Compound, Symmetry, System, Theory, V/N [Å^3/atom]
orthorhombic S2Se2SnZr, Cmm2, 4 + 4 superlattice, PBEsol, 24.6
Li2HfTa, Pmm2, -, PBEsol, 18.4